DFT results

Crystal, Space group, Functional, Result
TiMnSn, P6_3/mmc, r2SCAN, nearest-neighbour Mn–Sn distance 2.66 angstrom; shortest Ti–Ti distance 2.88 angstrom
Ra2LaPaO6, Fm-3m, r2SCAN, EFG tensor eigenvalue Vzz for Ra 0.00 ×10²¹ V/m²; EFG tensor eigenvalue Vzz for La 0.00 ×10²¹ V/m²; EFG tensor eigenvalue Vzz for Pa 0.00 ×10²¹ V/m²; EFG tensor eigenvalue Vzz for O -3.16 ×10²¹ V/m²; η of the EFG at O 0.00; magnitude of the O quadrupole coupling constant 1.96 MHz